Q: What does ωB97X-D3(BJ) give for gaseous Zr(NEtMe)4 (name: tetrakis(ethylmethylamido)zirconium (TEMAZ))?
A: The shortest centre–ligand Zr–N bond distance is 2.052 Å, the largest Zr–N separation between centre and ligand is 2.061 Å, the smallest N–Zr–N bond angle is 107 deg and the maximum N–Zr–N valence angle is 115 deg.

Q: What does PBE0-D3(BJ) give for gaseous Zr(NMe2)4(OMe2)?
A: The closest Zr-N separation between the central atom and its ligands is 2.064 Å, the upper end of the range of central Zr to ligand N distances is 2.076 Å, the Zr-O bond distance, center to ligand is 2.528 Å, the q_IAO of the central Zr is 1.39 e and the net atomic charge of the central zirconium atom by Bader partitioning is 2.43 e.

Q: What does ωB97X-D3(BJ) give for gaseous Zr(NH2)3⁻ (singlet, anion of: triamidozirconium)?
A: The shortest centre–ligand Zr–N bond distance is 2.071 Å, the largest Zr–N separation between centre and ligand is 2.076 Å, the smallest N–Zr–N bond angle is 114 deg and the maximum N–Zr–N valence angle is 127 deg.

Q: What does ωB97X-D3(BJ) give for gaseous Zr(NEtMe)3⁻ (singlet, anion of: tris(ethylmethylamido)zirconium) (remark: more diffuse functions might bind the anion more)?
A: The shortest centre–ligand Zr–N bond distance is 2.076 Å, the largest Zr–N separation between centre and ligand is 2.087 Å, the smallest N–Zr–N bond angle is 115 deg and the maximum N–Zr–N valence angle is 125 deg.

Task: estimate the PBE0-D3(BJ) result for gaseous Zr(NH2)(NMe2)3.
Answer: closest Zr-N separation between the central atom and its ligands 2.043 Å, upper end of the range of central Zr to ligand N distances 2.070 Å, q_IAO of the central Zr 1.41 e and net atomic charge of the central zirconium atom by Bader partitioning 2.41 e

Q: What does ωB97X-D3(BJ) give for gaseous Zr(NH2)(NMe2)⁺ (doublet, cation of: amido(dimethylamido)zirconium)?
A: The shortest centre–ligand Zr–N bond distance is 1.934 Å, the largest Zr–N separation between centre and ligand is 1.973 Å and the ∠N–Zr–N is 109 deg.

Q: What does PBE0-D3(BJ) give for gaseous Zr(NMe2)3(dmp) (dmp: 3-dimethylaminopropyl)?
A: The closest Zr-N separation between the central atom and its ligands is 2.050 Å, the upper end of the range of central Zr to ligand N distances is 2.583 Å, the Zr-C bond distance, center to ligand is 2.285 Å, the q_IAO of the central Zr is 1.34 e and the net atomic charge of the central zirconium atom by Bader partitioning is 2.35 e.

Task: estimate the PBE0-D3(BJ) result for gaseous Zr(NMe2)3(O2CH).
Answer: closest Zr-N separation between the central atom and its ligands 2.027 Å, upper end of the range of central Zr to ligand N distances 2.039 Å, closest Zr-O separation between the central atom and its ligands 2.275 Å, upper end of the range of central Zr to ligand O distances 2.334 Å, q_IAO of the central Zr 1.44 e and net atomic charge of the central zirconium atom by Bader partitioning 2.44 e

Q: What does ωB97X-D3(BJ) give for gaseous Zr(NEtMe)3⁺ (singlet, rearranged, cation of: tris(ethylmethylamido)zirconium)?
A: The minimum interatomic separation between Zr and N is 1.989 Å.

Q: What does ωB97X-D3(BJ) give for gaseous Zr(NH2)2(NMe2) (name: diamido(dimethylamido)zirconium)?
A: The shortest centre–ligand Zr–N bond distance is 2.027 Å, the largest Zr–N separation between centre and ligand is 2.050 Å and the ∠N–Zr–N is 120 deg.